Q: What does RPBE ΔSCF on r2SCAN+rVV10 geometries give for a C atom (bonded to H, 2 C and Mg; one of 6 alike) of intact adsorbed MgCp2 on clean TiN(100) surface (0.86 nm⁻² coverage) (remark: its lab check passed, but had no case like this; partly dissociated, with a bond stretched by over 18%; the hole is probably overscreened in this small cell; a charge-transfer final state, so the main line may lie higher)?
A: The C 1s binding energy (referenced to the Fermi level, calibrated to one measured line) is 285.31 eV.

Task: estimate the r2SCAN ΔSCF on r2SCAN+rVV10 geometries result for an S atom (bonded to 4 W of the surface) of reacted SF4 (split into S (on W) and 4 × F (on W)) on bare W(110) (coverage 0.88 per nm²) (remark: not checked against measurements; other products may be lower).
Answer: work-function-corrected S 2p3/2 binding energy shift vs. S with 4 bonded F neighbours in SF4 vapour (Φ of the adsorbate-free surface added) -10.59 eV, S 2p3/2 binding-energy shift excluding final-state relaxation, with the pre-adsorption surface work function added (reference: S bonded to 4 F in gas-phase SF4) -6.00 eV and final-state (FS) term of the S 2p3/2 CLS (ref. S bound to 4 F in SF4 gas, adsorbate-free surface WF added) -4.59 eV

Task: estimate the r2SCAN molecular dynamics result for the recoil ejection of Ga from the surface of clean In0.5Ga0.5As(110) (θ = 50° from the outward normal, φ random over open azimuths, Ga with 3 Ga-As surface bonds sitting 0.84 Å beneath the highest atom, ER = 11.49 eV, 1.46 nm² cell, T = 0 K, one trajectory).
Answer: outward z-displacement of Ga at time 117.13 fs 3.54 Å, outward z-displacement of Ga at time 137.31 fs 4.00 Å, outward z-displacement of Ga at time 164.89 fs 4.53 Å and outward z-displacement of Ga at time 193.82 fs 5.00 Å

Q: What does r2SCAN on HSE06 geometries give for the Zn–Zn complex (Zn_Al–Zn_Al) in α-Al2O3 (R-3c) (charge -1, spin 1/2, about C1 symmetry, nucleus: O with 3 Al at 1.82 to 1.95 Å and 1 Zn at 2.15 Å, 2.78 Å from the atom with the most spin) (remark: HSE06, which gave the structure, may spread the hole too far; the sign means little, as η is near 1)?
A: The oxygen-17 quadrupole coupling constant (QCC) is 1.59 MHz.

Task: estimate the transition-state theory with Eckart tunneling on r2SCAN-D4//ωB97X-D3(BJ) result for the gas-phase protolysis InF3 + PH3 → In(PH2)F2 + HF (remark: the same calculation in ωB97M-V missed its lab check on rates).
Answer: log10 of the high-pressure-limit rate constant (cm³ molecule⁻¹ s⁻¹) at 100 °C -12.4, log10 of the high-pressure-limit rate constant (cm³ molecule⁻¹ s⁻¹) at 200 °C -12.6, log10 of the high-pressure-limit rate constant (cm³ molecule⁻¹ s⁻¹) at 300 °C -12.6 and log10 of the high-pressure-limit rate constant (cm³ molecule⁻¹ s⁻¹) at 400 °C -12.6

Q: What does BEEF-vdW on rescaled rev-vdW-DF2 geometries give for adsorbed B on the stepped (211) face of Ir (1.4 B/nm², most stable site) (remark: the same calculation in rev-vdW-DF2 missed its lab check on pure metals)?
A: The adsorption energy of B relative to gas-phase BH3 − 3/2 H2 (negative = exothermic) is -1.89 eV.

Q: What does DFT-r2SCAN give for the Ga–vacancy complex (Ga_In–V_In) in bixbyite In2O3 (6-fold O-coordinated In site (mean distance 2.19 Å) and 6-fold O-coordinated In site (mean distance 2.19 Å), total magnetic moment 0 μB for q = -1 and 1 μB for q = -2, metastable configuration for q = -1) (remark: one charge is never the lowest (negative U))?
A: The generalised configuration coordinate offset ΔQ between the -1 and -2 charge states is 5.43 amu^½ Å and the maximum ionic displacement between the -1 and -2 charge states is 0.77 Å.

Task: estimate the optB88-vdW//rev-vdW-DF2 result for vtms adsorbed on Al/Cu-terminated θ-CuAl2(101) (vtms: vinyltrimethylsilane, SiC5H12) (remark: the same calculation in rev-vdW-DF2 missed its lab check).
Answer: adsorption energy E_ads (negative = bound) -0.98 eV and formation energy taking CH4(g), SiH4(g) and H2(g) as reference states 2.10 eV

Q: What does DD-r2SCAN give for a substitutional Zr impurity at the Mg site (Zr_Mg) in cubic MgO (Fm-3m) (spin magnetic moments of 0 and 1 μB in charge states +2 and +1, respectively) (remark: the carrier changes its orbital on the way; from an extrapolated curve; such barriers missed their lab check, and real ones can be far lower)?
A: The electron capture barrier Eb (classical, CCD, initial charge state q = +2) is 0.32 eV.

Task: estimate the DFT (LDA) result for wurtzite GaN with Li on 4.17% of the cation sites and Ta on 4.17% of the cation sites (stress-free, one quasi-random Ga44Li2Ta2N48 cell, single domain) (remark: not checked against measurements).
Answer: elastic stiffness C11 336 GPa, elastic stiffness C12 133 GPa, elastic stiffness C13 101 GPa, elastic stiffness C33 362 GPa and elastic stiffness C44 88 GPa

Task: estimate the DFT-HSE06 result for In on Sn's site next to Sb on Sn's site in rutile SnO2 (P42/mnm) (charge +1, spin 1/2, about Cs symmetry, nucleus: Sn with 6 O at 2.05 to 2.08 Å, 4.77 Å from the atom with the most spin, mean of 2 alike).
Answer: spin-up minus spin-down electron count in the atom's Voronoi cell 0.000 electrons

Q: What does PBEsol ΔSCF on r2SCAN geometries give for the O–O complex (O_As–O_As) in B3 AlAs (charge +2, atom: O with 3 Al at 1.89 to 1.93 Å, part of the defect) (remark: such values missed their lab check; one k-point can split like atoms by about 0.3 eV)?
A: The O 1s BE shift referenced to the oxygen-on-arsenic defect with charge +1 is 0.25 eV.